First-principles data

Q: What does PET-OMAD-S (machine-learned potential) give for monoclinic Ti3Mo4 in No. 12?
A: The bulk modulus B is 173 GPa.

Q: What does hybrid DFT (HSE06) give for monoclinic ZrGeO4 in No. 12?
A: The theoretical minimum vertical band gap is 5.607 eV.